First-principles data

r²SCAN+U predicts that V4MgO10 (space group P-1) has a mean atomic volume of 12 Å^3/atom.